DFT results

Crystal & Space group & System & Functional & Remark & Result \\
\hline
clean (100) surface of TiN & - & reaction Ru(EtCp)2 → C14H17Ru* + H* (by C-H scission, on the surface's metal atoms; Ru(EtCp)2 = bis(ethylcyclopentadienyl)ruthenium) at a full inhibitor layer of methanethiol (bound by MeSH → CH3S* + ½ H2; 6.2 per nm²), less one molecule per cell,, 1.78 nm² cell & r2SCAN+rVV10 & - & transition-state Bader charge of the reacting Ti atom 1.88 e; transition-state Bader charge of the reacting C atom -0.32 e; transition-state Bader charge of the reacting H atom -0.23 e \\
C & No. 227 & Ti_C & G0W0@r2SCAN + r2SCAN relaxation energies & less sure for a partly filled d or f shell; the host's gap may be too narrow; not converged with the cell's size; not checked against measurements & donor level (+/0) above E_v 0.31 eV; acceptor level (0/-) above E_v 4.55 eV \\
monoclinic HfO2 & P21/c & W on Hf's site, net spin 2 μB at charge 0 and 3 μB at charge -1 & r²SCAN & from an extrapolated curve; such barriers missed their lab check, and real ones can be far lower & classical electron-capture energy barrier from the crossing of the configuration-coordinate curves, initial charge 0 0.16 eV; Marcus electron-capture barrier, q = 0 0.15 eV \\
the gas-phase reaction Si(nBu)(OMe)3 → Si(OMe)3 + nBu & - & - & CCSD(T)//PBE0-D3(BJ) & - & bond dissociation enthalpy at 298 K 393.3 kJ/mol \\
Hg3NbF6 & No. 162 & r2SCAN structure & r2SCAN + spin-orbit coupling & without dispersion, so weakly bound layers or chains may lie too far apart & average carrier speed at the Fermi level 16.1 ×10⁵ m/s \\
reduced-density amorphous InGaZnO4 (ρ = 5.24 g cm⁻³) & - & O atom (bonded to 1 In and 2 Ga; 3.00 Å from the defect) at an O vacancy holding one H (charge +1; as H on metal; the missing O was bonded to 1 In and 2 Zn; nearest metals In at 1.9 Å, Zn at 2.2 Å, Zn at 2.3 Å, Zn at 3.3 Å and In at 4.1 Å) & r²SCAN & not checked against measurements; a learned potential made the glass; includes a lasting rearrangement of the glass; without the cell's charged background, about 0.2 eV higher per unit of positive charge; with the core hole its sign may differ & initial-state chemical shift of the O 1s binding energy from its mean in the defect-free film 0.16 eV; initial-state ΔBE(O 1s) vs. the same atom without the defect 0.25 eV \\
clean Cu(111) surface & - & (cyclopentadienyl)tris(dimethylamido)hafnium adsorbed on a full inhibitor layer of 1-hexyne (bound by BuCCH → C6H9* + ½ H2; 6.1 per nm²), less one molecule per cell,, 1.48 nm² cell & r2SCAN+rVV10 & not checked against measurements & molecular ΔE_ads (negative for binding) -0.66 eV \\
Al-doped rutile TiO2 with 2 Al replacing Ti and 1 O vacancy per 16 formula units & - & lowest arrangement found, (001) film at 0% biaxial strain, space group Cm, the ideal rutile cell's axes a ≤ b & GGA-PBEsol & the same calculation in r2SCAN+rVV10 missed its lab check; functionals disagree on whether it's polar; the cell is polar, so this may be a frozen ferroelectric's response; r2SCAN+rVV10 missed a lab check of how strain shifts anatase's soft mode; undoped rutile TiO2 comes out much too soft & wavenumber of the soft transverse optical phonon polarised along a 66 cm-1; soft phonon frequency for polarization along b 66 cm-1; wavenumber of the soft transverse optical phonon polarised along c 66 cm-1; relative contribution of the soft mode to the lattice dielectric constant along a 0.26; proportion of the ionic dielectric response along b arising from the soft phonon 0.26; proportion of the ionic dielectric response along c arising from the soft phonon 0.41 \\